| Formula | Space group | Case | Method | Remark | Net spin moment of the cell [μB] | Largest spin moment on one atom [μB] |
|---|---|---|---|---|---|---|
| triclinic SiO₂ (silicon(IV) oxide) | P1, #1 | N atom occupying an O lattice site (site 6 of 8), sublattice concentration 1/16 | PBEsol | - | 1 | 0.538 |
| rhombohedral MnSe (manganese monoselenide) | R3̄m, #166 | P atom occupying a Se lattice site, sublattice concentration 1/14 | PBEsol | doubtful | 0.001 | 3.914 |
| Mg3Zn2O5 | R-3m | neutral Mg vacancy (site 2 of 2), 40-atom cell | PBEsol | - | 1.959 | 0.236 |
| orthorhombic CdP₂ (cadmium diphosphide) | Pna2₁, #33 | neutral Cd vacancy, calculated in a cell of 24 atoms | PBE | doubtful: the moment doesn't fit the electron count, so bands are partly filled on this k-mesh | 1.251 | 0.103 |
| cubic ZnLi₆Cl₈ | Fm3̄m, #225 | neutral native Cl interstitial, calculated in a cell of 30 atoms | PBEsol | - | 1 | 0.256 |
| rhombohedral AlGaO₃ | R3̄, #148 | Zn atom occupying an Al lattice site, 12.5% Zn-doped | r²SCAN+D3(BJ) | - | 1 | 0.143 |
| zinc-blende gallium mononitride | - | Si atom occupying a N lattice site, sublattice concentration 1/16 | RPBE | - | 0.934 | 0.148 |
| cubic FeMgCaH₆ | F4̄3m, #216 | Al atom occupying a Fe lattice site, sublattice concentration 1/4 | HSE06 | doubtful | 0.000 | 0.000 |